Simulation summary

| compound | space group | system | theory | result |
|---|---|---|---|---|
| orthorhombic BiO$_{4}$N | Pcca | (010) surface | band alignment in G0W0 (on r²SCAN's bands) | quasiparticle ionisation energy (IE) from G_0W_0 9.96 eV; one-shot GW electron affinity at the most stable facet 5.06 eV |
| Ca3Mg2Sb2Te2 | R-3m | - | a fit to the RPA's screening (on r²SCAN's bands) | inverse screening length 1.15 Å⁻¹ |
| orthorhombic AgPtBa$_{2}$ | Pmn2$_{1}$ | - | r2SCAN meta-GGA | formation energy -0.57 eV/atom |
| monoclinic Cu$_{3}$I$_{2}$Cl | Cc | - | r²SCAN+rVV10 | ρ 5.55 g/cm^3; E$_{hull}$ (compound itself excluded from the hull) 52 meV per atom; energy of cohesion 3.06 eV/atom |
| Ca4Rh3H12 | Im-3m | - | r²SCAN+rVV10 | volume per atom 10.0 A^3/atom |
| 5 µm zinc-blende AlGaN$_{2}$ layer doped at 1.8×10¹⁶ cm⁻³ | - | - | Golden-rule ionisation rates on PBE orbitals with energies corrected to HSE06 | hole impact ionization threshold energy 5.27 eV |
| trigonal BiSiI | P3m1 | - | r²SCAN+rVV10 | sliding barrier ΔE$_{slide}$ 1.02 meV/Å^2 |
| 10^16 cm⁻³ Mg-doped AlN from growth at 1300 °C and anion share 1 | - | - | VASP (PBEsol with hybrid band edges) | acceptor ionization energy 1.22 eV |
| Ir/AlP(2 ML)/GaP(110) | - | - | DFT (PBEsol) | log₁₀ D(E$_{midgap}$) 13.39 per eV and cm²; ideal work of separation 2.29 J/m^2; pinning factor S 0.14 |
| hexagonal PdPmAs | P6$_{3}$/mmc | (10$\bar{1}$2) surface | r2SCAN meta-GGA | surface energy per unit area 1.06 J/m^2 |
| 10^18.5 cm⁻³ Nb-doped MoTe$_{2}$ from growth at 475 °C and anion share 0.6 | - | - | VASP (PBEsol with hybrid band edges) | log10 hole carrier concentration (cm-3) 18.11; log₁₀ solid solubility (cm⁻³) 20.41; supersaturation (μ − μ$_{sat}$) -0.555 eV |
| monoclinic Gd$_{2}$O$_{3}$HCl | Pm | - | r2SCAN meta-GGA | ρ 6.69 g/cm^3; E$_{hull}$ (compound itself excluded from the hull) 22 meV per atom; energy of cohesion 5.90 eV/atom |